Calculated properties

According to DFT (r2SCAN), the (1 0 0) surface plane of Ba6Fe8S15 [I4/m] (outermost layer a half layer of Ba, subsurface 2 S) has a half the trace of the surface stress tensor (tensile positive) of -0.2 N/m.
At the DFT (r2SCAN) level, the (001) surface of SrRhSi2 [P21/m] (ending in Si over Sr) shows a surface energy per unit area of 1.01 J/m².
At the DFT (r2SCAN) level, the (1 0 1) surface plane of Zr2FeNiIr2Al2 [P-4m2] (outermost layer 2 Zr, subsurface 2 Ir) shows an electron work function of 2.67 eV.
At the DFT (r2SCAN) level, the (10-10) surface plane of MgZn2-type DyOs2 (outermost layer Dy2Os, subsurface 2 Os) shows a half the trace of the surface stress tensor (tensile positive) of 3.8 N/m.
At the DFT (r2SCAN) level, a configurationally random alloy of Y3.75Zr1.25Ge3 [P63/mcm] shows a heat of mixing of 58.6 meV per atom, an interaction parameter Ω of 0.500 eV per shared site, a net spin magnetic moment per atom of 0.07 μ_B/atom, a volumetric mass density of 5.83 g/cm³ and a volume in excess of the Vegard's law prediction of -0.4 %.
According to DFT (r2SCAN), the (001) surface of UNi2Ge2 [I4/mmm] (ending in half a plane of U over Ge) has a local magnetic moment of the topmost U atoms of 2.45 μB.
At the DFT (r2SCAN) level, the (1 1 1) surface plane of Ti4ZnGa3 [Fmmm] (outermost layer a half layer of Zn, subsurface Ti) shows an outward displacement of the outermost Zn atoms relative to the slab centre of -0.14 Å.
According to DFT (r2SCAN), the (100) surface of Sc5Ge4 [Pnma] (ending in 2 Sc over Ge) has an outward displacement of the outermost Sc atoms relative to the slab centre of -0.46 Å.
At the DD-RSH-CAM level, a native zinc interstitial in Rb2ZnH4 [Pnma] shows a (2+/+) level relative to the valence band maximum of 3.46 eV, a (2+/+) level's depth below the conduction band minimum of 3.42 eV, a (+/0) level relative to the valence band maximum of 3.76 eV, a (+/0) level's depth below the conduction band minimum of 3.11 eV, a (0/-) level relative to the valence band maximum of 5.75 eV and a (0/-) level's depth below the conduction band minimum of 1.13 eV.
According to DD-RSH-CAM, a missing oxygen atom in SrGa2O4 [P21/c] (site 4e at 0.45 0.14 0.47) (remark: further charges may be stable) has a (2+/0) level relative to the valence band maximum of 3.87 eV and a (2+/0) level's depth below the conduction band minimum of 2.74 eV.
At the DFT (r2SCAN) level, a configurationally random alloy of LuBiRu2O7 [Fd-3m] shows an avg. NN spacing (Lu–O) of 2.36 Å and an avg. NN spacing (Bi–O) of 2.46 Å.
According to r²SCAN+rVV10 with HSE06 band edges, a nitrogen-on-selenium substitution in Cd3BeSe4 [P-43m] (remark: further charges may be stable) has a (0/-) level relative to the valence band maximum of 0.26 eV and a (0/-) level's depth below the conduction band minimum of 1.86 eV.
According to r²SCAN+U, the (2 1 0) surface plane of schafarzikite-type MnSb2O4 (outermost layer a half layer of Mn, subsurface SbO2, from the bulk band edges) has an EA of 2.79 eV.
At the hybrid DFT (HSE06) level, a hydrogen interstitial defect in AgCuCdSnSe4 [I-4] shows a (+/0) level relative to the valence band maximum of 0.61 eV and a (+/0) level's depth below the conduction band minimum of 0.00 eV.
At the DFT (r2SCAN) level, the (0 0 1) surface plane of Pd5InAs [P4/mmm] (outermost layer As, subsurface 2 Pd and, on the other side, outermost layer 2 Pd, subsurface PdIn) shows an average surface energy of the two slab faces of 1.48 J/m² and an average of the principal surface stresses (mean of both faces, tension positive) of 1.2 N/m.
At the r²SCAN+U level, the (0 1 0) surface plane of SrV4O10 [P-1] (outermost layer VO2, subsurface O) shows a calculated electronic band gap of the surface of 0.79 eV.
According to r²SCAN with HSE06 band edges, a lithium-on-magnesium substitution in Ag2MgSiS4 [I-4] has a (0/-) level relative to the valence band maximum of 0.26 eV and a (0/-) level's depth below the conduction band minimum of 2.67 eV.
According to DFT (r2SCAN), a neutral missing zirconium atom in A15 Zr3Au (Zr-rich) has a formation energy before geometry optimization of 2.74 eV.
According to hybrid DFT (HSE06), a missing nitrogen atom in Zr3N4 [Pnma] (site 4c at 0.01 0.25 0.77) (remark: further charges may be stable) has a (3+/2+) level relative to the valence band maximum of 1.18 eV, a (3+/2+) level's depth below the conduction band minimum of 0.80 eV, a (2+/+) level relative to the valence band maximum of 1.47 eV and a (2+/+) level's depth below the conduction band minimum of 0.51 eV.
At the DFT (r2SCAN) level, the (1 0 0) surface plane of Heusler Au2MnAl (outermost layer MnAl, subsurface 2 Au) shows an electron work function of 3.89 eV.
According to DFT (r2SCAN), the (1 0 3) surface plane of Sr4V3O10 [I4/mmm] (outermost layer Sr, subsurface O and VO and, on the other side, outermost layer O, subsurface SrO) has an average surface energy of the two slab faces of 1.40 J/m² and an average of the principal surface stresses (mean of both faces, tension positive) of 0.0 N/m.
At the DFT (r2SCAN) level, the (1 1 0) surface plane of Hf4C3O [Cmmm] (outermost layer a half layer of CO, subsurface 2 Hf) shows a surface energy per unit area of 2.65 J/m².
According to DFT (r2SCAN), the (0001) surface plane of HoD3-type TbH3 (outermost layer 3 H, subsurface H) has an outward displacement of the outermost H atoms relative to the slab centre of 0.00 Å.
According to DFT (r2SCAN), the (0 1 0) surface plane of TbNiAl2 [Cmcm] (outermost layer Tb, subsurface 2 Al) has a surface energy per unit area of 1.42 J/m².
At the r²SCAN+rVV10 with HSE06 band edges level, a native antimony interstitial in Sb2S3 [C2/m] (in the growth that favours it most) (remark: further charges may be stable) shows an E_f(q = +3, EF = E_VBM) of -1.28 eV and an E_f(q = +1, EF = E_VBM) of 0.73 eV.
At the r²SCAN with HSE06 band edges level, F on Te's site in Zn8TeSe7 [F-43m] (in the growth that favours it most) shows a ΔHf (EF = E_VBM + Eg/2) of 0.86 eV.
According to DD-RSH-CAM, a titanium-on-niobium substitution in Nb2O2(SO4)3 [Pna21] (site 4a at 0.12 0.62 0.05) has a (3+/2+) level relative to the valence band maximum of 0.17 eV, a (3+/2+) level's depth below the conduction band minimum of 6.91 eV, a (0/-) level relative to the valence band maximum of 3.38 eV and a (0/-) level's depth below the conduction band minimum of 3.71 eV.
According to DFT (r2SCAN), a neutral missing zirconium atom in ZrIrSn [P-62c] (Zr-rich) has a formation energy before geometry optimization of 4.31 eV and a change in net magnetic moment of 0.0 μB.
According to DFT (r2SCAN), the (1 3 0) surface plane of Ta3ZnN [Cmcm] (outermost layer Zn, subsurface Ta) has a surface energy per unit area of 2.14 J/m².
At the DFT (r2SCAN) level, the (001) surface of Ba2CoAuN [P4/mmm] (ending in Ba2N over CoAu) shows an electron work function of 2.39 eV.
According to DFT (r2SCAN), the (021) surface of ScRhGa2 [Cmcm] (ending in Sc over Ga) has an outward displacement of the outermost Sc atoms relative to the slab centre of -0.35 Å.
According to r²SCAN+rVV10 with HSE06 band edges, a phosphorus-on-selenium substitution in β-InSe (in the growth that favours it most) has an E_f(q = +1, EF = E_VBM) of 2.02 eV, an E_f(q = 0, EF = E_VBM) of 1.34 eV and an E_f(q = -1, EF = E_VBM) of 1.57 eV.